- InGa2As3 [Pmm2], Al substituting for Ga (site 2 of 3), 1 in 8: rSCAN (remark: doubtful: it includes the strain energy of another functional's geometry) substitution energy -0.36 eV
- WMoIrRh [Pmmm], manganese substituting for rhodium, 1-in-8 replacement: MACE-MPA-0 (machine-learned potential) substitution energy 0.69 eV
- BaPtSi3 [I4mm], silver substituting for platinum, 1-in-5 replacement: r2SCAN+rVV10 substitution energy 2.11 eV
- Y2CrMoCSi2 [Cm], W substituting for Cr, 1 in 4: MACE-MPA-0 (machine-learned potential) substitution energy 0.18 eV
- In3N2P [Cmc21], magnesium substituting for indium (site 3 of 3), 1-in-12 replacement: hybrid DFT (HSE06) (remark: doubtful: it includes the strain energy of another functional's geometry) substitution energy -0.45 eV
- MgAu7Al2 [Fmmm], silver substituting for gold (11-fold site), 1-in-21 replacement: hybrid DFT (HSE06) (remark: doubtful: it includes the strain energy of another functional's geometry) substitution energy 0.37 eV
- PtPb2 [I4/mcm], bismuth substituting for lead, 1-in-16 replacement: DFT (r2SCAN) substitution energy 0.09 eV
- MgPd14Sb [P4/mmm], platinum substituting for palladium (site 1 of 5), 1-in-28 replacement: DFT (PBEsol) substitution energy -0.09 eV
- LaCo [R-3m], nickel substituting for cobalt, 1-in-14 replacement: DFT (PBEsol) substitution energy -0.31 eV
- B1 YN, selenium substituting for nitrogen, 1-in-27 replacement: r2SCAN+D3(BJ) substitution energy 1.39 eV
- Zr3Ga5 [Cmcm], sodium substituting for zirconium (9-fold site), 1-in-12 replacement: DFT (r2SCAN) substitution energy 2.36 eV
- V4CP2N [P-3m1], sulfur substituting for nitrogen, 1-in-4 replacement: DFT (LDA) (remark: doubtful: it includes the strain energy of another functional's geometry) substitution energy 2.12 eV
- NiAgCu2Al6 [P3m1], iron substituting for nickel, 1-in-4 replacement: DFT (r2SCAN) substitution energy 0.60 eV
- scheelite-type CaMoO4, zinc substituting for molybdenum, 1-in-4 replacement: optB88-vdW (remark: doubtful: it includes the strain energy of another functional's geometry) substitution energy 10.40 eV
- RuN2 [Pnnm], zinc substituting for ruthenium, 1-in-8 replacement: DFT (r2SCAN) substitution energy 0.24 eV
- Al2BAs3 [I-4m2], zinc substituting for boron, 1-in-5 replacement: PET-OMat-S (machine-learned potential) substitution energy -1.81 eV